Compound & Case & Functional & Remark & Result \\
\hline
amorphous In-Ga mixed oxide with a molar In-to-Ga ratio of 1:2 & Ga atom (bonded to 4 O and 1 H; to 5 O without the defect; 1.79 Å from the defect) at an O vacancy holding one H (charge -1; as H on metal; the missing O was bonded to 1 In and 3 Ga; nearest metals Ga at 1.4 Å, Ga at 2.0 Å, Ga at 2.3 Å, In at 3.1 Å and Ga at 3.3 Å) & r²SCAN & such values missed their lab check; a learned potential made the glass; metals trap two of the electrons, and in HSE06 such forms are almost never as stable as charge +1 & NQCC C_Q for Ga-71 -12.6 MHz; quadrupole asymmetry parameter η 0.47 \\
gas-phase ion-pair formation e⁻ + Ge(NH2)(dmamp) → Ge(NH2)⁻ + dmamp⁺ (rearranged) + e⁻ & dmamp: 1-dimethylamino-2-methyl-2-propoxo & B2GP-PLYP-D3(BJ)//ωB97X-D3(BJ) & not checked against measurements & 0 K thermochemical threshold energy 8.69 eV \\
corundum (Al₂O₃) & defect pair of Mg substituting for Al and F substituting for O, charge -1, spin 1/2, about C1 symmetry, nucleus: Al with 5 O at 1.83 to 2.04 Å, with the most spin & HSE & this charge is never the stable one & ²⁷Al quadrupolar coupling constant -7.68 MHz; η 0.31; local spin population from Voronoi analysis 0.292 electrons; l = 0 projected spin population in the atom's PAW sphere 0.084 electrons; p-orbital spin population in the atom's PAW sphere 0.065 electrons; d-orbital spin population in the atom's PAW sphere 0.016 electrons \\
amorphous mixed oxide of indium, gallium and zinc in the atomic proportions 1:1:4 & O atom (bonded to 1 In, 1 Ga and 2 Zn; 3.11 Å from the defect) at interstitial H (charge -1; as H on metal; nearest metals Zn at 1.6 Å, Zn at 1.7 Å, In at 2.9 Å, In at 2.9 Å and Zn at 3.0 Å) & r²SCAN & such values missed their lab check; a learned potential made the glass; usually not the lowest form at this charge & ¹⁷O quadrupole coupling C_Q (eQV_zz/h) 2.16 MHz; quadrupole asymmetry parameter η 0.81 \\